Simulation summary

Within PBEsol, the (001) facet of Ag8Pt (I4/mmm) (film thickness 4.0 Å) is found to have a surface energy γ of 1.25 J m-2.
Within rev-vdW-DF2, the (11-20) facet of LaRu (P63/mmc) (film thickness 9.7 Å) (remark: doubtful: it includes the strain energy of another functional's geometry) is found to have a surface energy γ of 1.24 J m-2.